Calculated properties

the zirconium monotelluride (11-20) surface (space group P-6m2, hexagonal) (15.2 Å thick layer) was studied in PBEsol (remark: doubtful: it includes the strain energy of another functional's geometry), where its E_surf equals 1.25 J/m^2. Within PBEsol, the (100) surface of PdNiSi2 (space group Pmn21) (6.8 Å film) is found to have an E_surf of 1.80 J/m^2.